{"compound": "Ag1 Au1 Ca2 Pb4", "space_group": "P-4m2, #115", "method": "HISS", "theoretical band gap [eV]": 0.0}
{"compound": "Cl3 Fr1 Tl2", "space_group": "I4/mmm, #139", "method": "hybrid DFT (HSE06)", "theoretical band gap [eV]": 4.1}
{"compound": "Au1 In1 Se2", "space_group": "Fmm2, #42", "method": "DD-RSH-CAM", "theoretical band gap [eV]": 2.8}
{"compound": "Cs2 F6 Rb1 Sc1", "space_group": "Fm-3m, #225", "method": "HISS+SOC", "theoretical band gap [eV]": 9.7}
{"compound": "Au1 In1 La1", "system": "(001)-oriented slab, approximately 12 Å thick, indexed in the unit cell of the ordered structure", "method": "hybrid DFT (HSE06)", "theoretical band gap [eV]": 0.0}
{"compound": "Mg6AuBi2", "space_group": "P-62m", "system": "(10-10) surface, 19.8 Å film", "method": "hybrid DFT (HSE06)", "theoretical band gap [eV]": 0.0}
{"compound": "Pt2 Ru1(001) surface", "space_group": "I4/mmm, #139", "system": "film 17.5 angstroms in thickness", "method": "HISS", "theoretical band gap [eV]": 0.0}
{"compound": "Ba1 Sr1 Te2", "space_group": "R-3m, #166", "method": "vdW-DF", "theoretical band gap [eV]": 2.2}
{"compound": "Co2 Rh1 Sc3(110) surface", "space_group": "P4/mmm, #123", "system": "film 8.8 angstroms in thickness", "method": "hybrid DFT (HSE06)", "theoretical band gap [eV]": 0.0}
{"compound": "Al2 Mn1 O8 W1(100) surface", "space_group": "Cmmm, #65", "system": "film 9.3 angstroms in thickness", "method": "HISS", "remark": "doubtful: the result may owe much to the strain of another method's geometry", "theoretical band gap [eV]": 0.5}
{"compound": "Ge1 Hf1 Nb2", "system": "(001)-oriented slab, thickness ≈ 8 Å, indices referred to the ordered cell, Zr substituted for the outermost Nb", "method": "vdW-DF-C09", "theoretical band gap [eV]": 0.0}
{"compound": "Ga2 Pd1 Sc4 Zn1", "system": "(11-20)-oriented slab, parent-cubic {110} orientation, thickness of about 9 Å, with replacement of the outermost gallium by indium", "method": "hybrid DFT (HSE06)", "theoretical band gap [eV]": 0.0}
{"compound": "Al4Ti3O12", "space_group": "R-3", "method": "MS1", "theoretical band gap [eV]": 3.2}
{"compound": "Cd2 Mg1 S3", "system": "(10-10)-oriented slab, parent-cubic {211} orientation, thickness of about 10 Å, with replacement of the outermost cadmium by mercury", "method": "N12-SX", "theoretical band gap [eV]": 1.3}
{"compound": "Au1 Ca2 Pt1(110) surface", "space_group": "P4/mmm, #123", "system": "film 9.9 angstroms in thickness", "method": "optB88-vdW", "theoretical band gap [eV]": 0.0}
{"compound": "Gd1 Ir2 Ti2", "space_group": "Fmmm, #69", "method": "hybrid DFT (HSE06)", "theoretical band gap [eV]": 0.0}
{"compound": "WMoAl2N4", "space_group": "P3m1", "system": "(11-20) surface, 7.5 Å film", "method": "DFT-LDA", "theoretical band gap [eV]": 0.0}
{"compound": "Al1 In1 S2(010) surface", "space_group": "Ima2, #46", "system": "film 9.0 angstroms in thickness", "method": "DFT (r2SCAN)", "theoretical band gap [eV]": 2.7}
{"compound": "Cu2Ga4P2Se3S", "space_group": "C2", "method": "DFT (r2SCAN)", "theoretical band gap [eV]": 0.6}
{"compound": "Cu1 Mo1 Pt2", "space_group": "P4/mmm, #123", "method": "HISS", "theoretical band gap [eV]": 0.0}
{"compound": "Nb1 Se8 Zr3", "space_group": "R-3m, #166", "method": "PBEsol+DMFT", "theoretical band gap [eV]": 0.0}
{"compound": "Mg2Sc3Cu", "space_group": "P4/mmm", "system": "(110) surface, 4.6 Å film", "method": "hybrid DFT (HSE06)", "theoretical band gap [eV]": 0.0}
{"compound": "Cl5 Ni1 Rb2", "space_group": "I4mm, #107", "method": "hybrid DFT (HSE06)", "theoretical band gap [eV]": 1.7}
{"compound": "Sn2PtS6", "space_group": "R-3", "system": "sheet, 1 layer", "method": "evGW0@r2SCAN", "theoretical band gap [eV]": 4.1}